compound, case, method, remark, result
wurtzite AlN, "Zn(Al)–Hf(Al), charge +1, spin 1/2, about Cs symmetry, nucleus: Al with 4 N at 1.87 to 1.90 Å, 1.9 Å from the atom with the most spin", PBEsol on HSE06 geometries, the isotropic part lacks core polarization, isotropic hyperfine parameter a for ²⁷Al -15.9 MHz; b(²⁷Al) = (A∥ − A_iso)/2 0.70 MHz
"aqueous cleavage of the Si-O bond of Si(OH)-O at a corner of the cube Si8O12, whose other corners bear H (a cluster model of SiO2) by water (helped by H3PO4)", "1 M etchant, 3 more waters treated explicitly, associative channel", PBE0-D3(BJ)/SMD//B3LYP-D4, "this method missed its lab check; in ωB97M-V/SMD it lies below a neighboring minimum, so is no barrier from that side", "relative Gibbs free energy of TS1 (Si-O bond forming and 2 H transfers, 25 °C, separated reactants set to zero) 81.5 kJ mol⁻¹"
amorphous In-Ga-Zn oxide (In:Ga:Zn = 1:4:1), "Ga atom (bonded to 4 O; 3.93 Å from the defect) at an O vacancy (charge 0; the missing O was bonded to 3 Ga; nearest metals Ga at 1.4 Å, Ga at 1.7 Å, Ga at 2.4 Å, Ga at 3.5 Å and In at 3.6 Å)", HSE06 on r2SCAN geometries, such values missed their lab check; a learned potential made the glass, ⁷¹Ga C_Q -17.7 MHz
"Ge(100)-(2×1), with one H on each dimer atom", "etch step (*Ge)2Ge(OH)2 + H2O(g) + NH3(g) → (*Ge)Ge(OH)3 + *GeH + NH3(g) (H2O breaking the Ge-Ge back bond, with NH3 as the proton's relay; once the site has reacted with 1 H2O), 1.28 nm² cell", r2SCAN+rVV10, "its k-points omit Γ, so the gap may be too wide; the saddle covers only a later part of the step", "calculated band gap of the thin slab at the transition state, including surface states 1.42 eV"
the reaction SiHC(CH3)(NCH3)2* → SiC(CH3)(NCH3)2* + H* on Ni(111), -, harmonic transition-state theory on optB88-vdW//rev-vdW-DF2, the same calculation in rev-vdW-DF2 missed its lab check on barriers; the saddle is mainly another motion than the bond's breaking; further bonds break past the saddle, "log10(kf/s⁻¹) at 200 °C 11.9; log10(kf/s⁻¹) at 300 °C 12.0; log10(kf/s⁻¹) at 400 °C 12.2; log10 of the reverse rate coefficient in s⁻¹ per surface site at 300 °C, for unit coverages of the reacting species 11.4"
the first transition state in the aqueous oxidation of the Si-Si bond of SiH(OH)2-SiH3 (a cluster model of silicon) by H2O2 with NH3, "3 further explicit waters, etchant at 1 mol/L, its parts already together, multistep oxidation; at this point: Si-O forms", ωB97M-V/SMD//B3LYP-D4, -, Wiberg index of the scissile Si–Si bond to the leaving group 0.91; IAO-derived charge of the silicon center 1.24 e; IAO charge on the leaving Si 0.29 e; Wiberg index of the developing Si···O bond 0.18
monoclinic HfO2(001) on amorphous SiO2, O atom (bonded to 1 Si at 1.58 Å and 1 Hf at 2.01 Å with an angle of 117°; 3.4 Å from the defect's centre; 0.3 Å into the amorphous SiO2 from the interface) at an O vacancy with 2 Al in place of 2 Hf beside it (charge +2; 1.2 Å into the monoclinic HfO2 from the interface) in a stack, HSE06 ΔSCF, atoms' shifts narrowly missed their lab check; one small model of the interface; atoms move off their sites; includes this model's interface dipole, ΔEB(O 1s) relative to the average inside defect-free monoclinic HfO2 0.57 eV
the reaction Al(CH3CH(CH2)CH3)3Cl* + NiCl* → Al(CH3CH(CH2)CH3)2Cl* + Ni(CH3CH(CH2)CH3)Cl* on Al-terminated NiAl(100), -, rev-vdW-DF2, this method puts whole depositions too far uphill, energy of reaction with all species adsorbed separately -0.87 eV
"hydroxylated monoclinic ZrO2(-111), with 4.5 bridging OH per nm²", "surface O atom (bonded to 3 Zr, and to B of the adsorbate; 0.8 Å below the adsorbate-free surface's top heavy atom) beside intact adsorbed BCl3, coverage 0.75 per nm²", HSE06 ΔSCF on r2SCAN+rVV10 geometries, "its lab check passed, but had no case like this; a bond of the surface opens", "O 1s BE (vs. E_vac of the adsorbate-free surface, one-point calibration to experiment) 536.35 eV; O 1s core-level shift with respect to the substrate line 1.71 eV"
α-Al2O3, "Zn(Al)–C(Al), charge +2, spin 1, about C1 symmetry, nucleus: Al with 6 O at 1.79 to 2.00 Å, 3.32 Å from the atom with the most spin", HSE06, the isotropic part lacks core polarization, aluminum-27 A-tensor principal value closest to zero -12.8 MHz; intermediate-magnitude principal value of the ²⁷Al hyperfine tensor -14.5 MHz; largest-magnitude principal value of the ²⁷Al hyperfine tensor -15.0 MHz
gaseous InCp3, name: tris(cyclopentadienyl)indium, ωB97M-V//ωB97X-D3(BJ), not checked against measurements, vertical IE 8.01 eV; adiabatic IE 7.42 eV; adiabatic electron affinity including structural rearrangement of the anion 1.31 eV; VDE (rearranged anion) 2.22 eV
the reaction N2O* → NO* + N* on Rh(111) precovered with 1.3 hfac per nm², "1.57 nm² cell, hfac: hexafluoroacetylacetonate", RPBE//rev-vdW-DF2, -, "Ea of the reverse step, with the products adsorbed apart as the reference 2.14 eV; transition-state energy relative to the gas-phase reactant 0.79 eV"